Simulation summary

- Nb3Rh2Pt (space group P4/mmm): SevenNet-0 (machine-learned potential) second-order elastic constant C44 70.89 GPa, Poisson's ratio from the Hill-averaged bulk and shear moduli 0.408, longitudinal sound speed in the polycrystalline material 4.997 km s⁻¹, speed of sound (shear waves, polycrystal) 1.971 km s⁻¹, θ_D from the mean sound velocity 262.4 K
- BCa2ClN2 (space group R-3m, rhombohedral): PET-OMAD-S (machine-learned potential) second-order elastic constant C44 8.47 GPa, Poisson's ratio from the Hill-averaged bulk and shear moduli 0.356, longitudinal sound speed in the polycrystalline material 5.822 km s⁻¹, speed of sound (shear waves, polycrystal) 2.755 km s⁻¹, θ_D from the mean sound velocity 357.8 K
- Ba3NiO4 (space group I4/mmm, tetragonal): PET-MAD-S 1.6 (machine-learned potential) second-order elastic constant C44 13.31 GPa, Poisson's ratio from the Hill-averaged bulk and shear moduli 0.338, longitudinal sound speed in the polycrystalline material 4.574 km s⁻¹, speed of sound (shear waves, polycrystal) 2.263 km s⁻¹, θ_D from the mean sound velocity 292.5 K
- Ag2InSb2Sn (space group R3m, rhombohedral): PET-OMat-S (machine-learned potential) second-order elastic constant C44 4.47 GPa, Poisson's ratio from the Hill-averaged bulk and shear moduli 0.458, longitudinal sound speed in the polycrystalline material 2.810 km s⁻¹, speed of sound (shear waves, polycrystal) 0.782 km s⁻¹, θ_D from the mean sound velocity 89.12 K
- ordered W0.5Mo0.5Rh3 (space group P-6m2, hexagonal): MACE-MPA-0 (machine-learned potential) second-order elastic constant C44 123.4 GPa, Poisson's ratio from the Hill-averaged bulk and shear moduli 0.295, longitudinal sound speed in the polycrystalline material 6.293 km s⁻¹, speed of sound (shear waves, polycrystal) 3.395 km s⁻¹, θ_D from the mean sound velocity 464.5 K
- ordered InP0.25As0.25Sb0.5 (space group R3m, rhombohedral): MACE-MPA-0+D3(BJ) (machine-learned potential) second-order elastic constant C44 15.28 GPa, Poisson's ratio from the Hill-averaged bulk and shear moduli 0.344, hardness (Vickers, empirical estimate) 2.671 GPa, longitudinal sound speed in the polycrystalline material 3.692 km s⁻¹, speed of sound (shear waves, polycrystal) 1.802 km s⁻¹, θ_D from the mean sound velocity 192.2 K
- LiScIrSb (space group F-43m): DFT-PBEsol second-order elastic constant C44 96.29 GPa, Poisson's ratio from the Hill-averaged bulk and shear moduli 0.279, longitudinal sound speed in the polycrystalline material 4.882 km s⁻¹, speed of sound (shear waves, polycrystal) 2.703 km s⁻¹, θ_D from the mean sound velocity 354.4 K
- Ca2CuGa (space group Fm-3m, cubic): WC second-order elastic constant C44 38.38 GPa, Poisson's ratio from the Hill-averaged bulk and shear moduli 0.267, longitudinal sound speed in the polycrystalline material 4.447 km s⁻¹, speed of sound (shear waves, polycrystal) 2.506 km s⁻¹, θ_D from the mean sound velocity 294.1 K
- Se4SnZr (space group I-4, tetragonal): PET-OMat-S (machine-learned potential) second-order elastic constant C44 7.82 GPa, Poisson's ratio from the Hill-averaged bulk and shear moduli 0.247, longitudinal sound speed in the polycrystalline material 1.926 km s⁻¹, speed of sound (shear waves, polycrystal) 1.116 km s⁻¹, θ_D from the mean sound velocity 113.0 K
- TiMnRhSn (space group F-43m): hybrid DFT (HSE06) second-order elastic constant C44 133.2 GPa, Poisson's ratio from the Hill-averaged bulk and shear moduli 0.249, longitudinal sound speed in the polycrystalline material 6.291 km s⁻¹, speed of sound (shear waves, polycrystal) 3.639 km s⁻¹, θ_D from the mean sound velocity 492.0 K
- La2AgCu (space group P4/mmm): PET-OMat-S (machine-learned potential) second-order elastic constant C44 19.20 GPa, Poisson's ratio from the Hill-averaged bulk and shear moduli 0.335, longitudinal sound speed in the polycrystalline material 3.248 km s⁻¹, speed of sound (shear waves, polycrystal) 1.618 km s⁻¹, θ_D from the mean sound velocity 181.9 K
- CaRhSn5 (space group P4/mmm, tetragonal): SevenNet-l3i5 (machine-learned potential) second-order elastic constant C44 8.78 GPa, Poisson's ratio from the Hill-averaged bulk and shear moduli 0.414, longitudinal sound speed in the polycrystalline material 3.289 km s⁻¹, speed of sound (shear waves, polycrystal) 1.262 km s⁻¹, θ_D from the mean sound velocity 146.4 K
- ordered Cd0.5Hg0.5S0.5Se0.5 (space group R3m, rhombohedral): DFT-PBEsol second-order elastic constant C44 13.30 GPa, Poisson's ratio from the Hill-averaged bulk and shear moduli 0.373, longitudinal sound speed in the polycrystalline material 3.403 km s⁻¹, speed of sound (shear waves, polycrystal) 1.534 km s⁻¹, θ_D from the mean sound velocity 172.2 K
- AlMoRh2 (space group P4/mmm, tetragonal): PET-MAD-S 1.6 (machine-learned potential) second-order elastic constant C44 135.6 GPa, Poisson's ratio from the Hill-averaged bulk and shear moduli 0.270, longitudinal sound speed in the polycrystalline material 6.022 km s⁻¹, speed of sound (shear waves, polycrystal) 3.383 km s⁻¹, θ_D from the mean sound velocity 466.0 K
- AsNaSn (space group R3m, rhombohedral): MACE-MPA-0 (machine-learned potential) second-order elastic constant C44 10.21 GPa, Poisson's ratio from the Hill-averaged bulk and shear moduli 0.276, longitudinal sound speed in the polycrystalline material 3.382 km s⁻¹, speed of sound (shear waves, polycrystal) 1.880 km s⁻¹, θ_D from the mean sound velocity 206.9 K
- SrLaAgIn (space group F-43m): DFT (LDA) second-order elastic constant C44 28.85 GPa, Poisson's ratio from the Hill-averaged bulk and shear moduli 0.329, longitudinal sound speed in the polycrystalline material 3.363 km s⁻¹, speed of sound (shear waves, polycrystal) 1.698 km s⁻¹, θ_D from the mean sound velocity 186.8 K